With PBE, we obtain for InN<sub>3</sub>Sc<sub>2</sub> [Immm] a total (electronic + ionic) dielectric constant of 50.
With PBE, we obtain for PbZrO3 [P4mm] (+1.5% biaxial strain in the (100) plane, other dimensions held) an average nearest-neighbor distance of 2.152 Å, a d<sub>min</sub>(Pb–first shell) of 2.568 Å and a longest Pb bond length in the first coordination shell of 2.582 Å.
Calculations on InLu<sub>2</sub>N<sub>4</sub>Sc [I-4m2] (-2.25% (110) biaxial strain) with PBEsol yield an a of 4.628 Å, a c lattice constant of 9.058 Å, a volumetric mass density of 9.691 g cm⁻³, an average nearest-neighbor distance of 2.243 Å, a d<sub>min</sub>(Sc–first shell) of 2.208 Å and a longest Sc bond length in the first coordination shell of 2.314 Å.
With LDA, we obtain for C<sub>2</sub>Pb<sub>5</sub>Si<sub>3</sub> [Cm] a calculated bandgap energy of 0.0 eV.
Calculations on Hg<sub>2</sub>Te<sub>3</sub>Zn [C2] (-2% (100) biaxial strain) with PBE0@PBE yield a calculated bandgap energy of 1.4 eV.
With PBEsol, we obtain for Sn2CGe [R3m] a volumetric mass density of 6.141 g cm⁻³, an average nearest-neighbor distance of 2.316 Å, an a of 3.899 Å, a c lattice constant of 19.84 Å and a d<sub>avg</sub> (Sn site to first-shell neighbours) of 2.297 Å.
With r2SCAN, we obtain for hexagonal SZn a calculated E<sub>g</sub>^dir of 2.790 eV. In experiments on it, the band gap is 3.91 eV (2H, 2 K, gap at Gamma).
With LDA, we obtain for Fe<sub>7</sub>Ni [C2/m] (+1% (001) biaxial strain) a V/N of 11 Å3/atom.